Calculated properties

interstitial carbon near the interfaces of SiO2 with the two polar faces of 4H-SiC (model 3), 0.6 Å into the amorphous SiO2 from interface 2, the C face, (000-1), of 4H-SiC against SiO2, bonded to 1 C + 1 O at charge +2, bonded to 1 C + 1 H + 2 Si at charge -2, Fermi level at the VBM of 4H-SiC, against graphite
functional: HISS
remark: one site in one model; includes a wider rearrangement of the stack; not converged with the cell's size; not checked against measurements
formation energy (charge +2): 1.56 eV